First-principles data

With GGA-PBE, we obtain for an Al dopant on a Ni site (next to 3 As and 3 Se) in rhombohedral As3 Ni4 Se5 in R3 (1/8 substitution) an electronic DOS in a window of about ±0.4 eV centered on the Fermi energy of 0.490 states/eV per atom.

With rev-vdW-DF2, we obtain for a neutral Ti monovacancy in rhombohedral C1 N1 Ta1 Ti1 in R3m (28-atom supercell) an electronic DOS in a window of about ±0.4 eV centered on the Fermi energy of 0.263 states/eV per atom.

Calculations on Ru9Hg3BC2 in P-3m1 with RPBE yield an electronic DOS in a window of about ±0.4 eV centered on the Fermi energy of 1.099 states/eV per atom, a spin polarisation of the electronic states near the Fermi level of -16.00 % and a maximum local spin moment of 0.313 μB.

Calculations on a neutral Au vacancy in fcc Au (27-atom supercell) with GGA-PBEsol yield an electronic DOS in a window of about ±0.4 eV centered on the Fermi energy of 0.245 states/eV per atom.

With GGA-PBE, we obtain for neutral O at an interstitial site in face-centered cubic Pd (27-atom supercell) (remark: doubtful) an electronic DOS in a window of about ±0.4 eV centered on the Fermi energy of 1.474 states/eV per atom.

With r²SCAN, we obtain for an Au dopant on a Ru site (next to 5 Pd, 3 Re and 4 Ru) in triclinic Pd3 Re2 Ru3 in P-1 (1/12 substitution) an electronic DOS in a window of about ±0.4 eV centered on the Fermi energy of 1.019 states/eV per atom.

With GGA-PBEsol, we obtain for Zn substituting for Pt (site 1 of 2) in Fe3Pt4Ni5 in Pmmm (25% Zn) an electronic DOS in a window of about ±0.4 eV centered on the Fermi energy of 0.937 states/eV per atom, a spin polarisation of the electronic states near the Fermi level of -53.53 %, a net spin magnetic moment per cell of 12.77 μB and a maximum local spin moment of 3.003 μB.

With PW91, we obtain for triclinic C1 Ge1 Si2 in P1 an electronic DOS in a window of about ±0.4 eV centered on the Fermi energy of 0.171 states/eV per atom.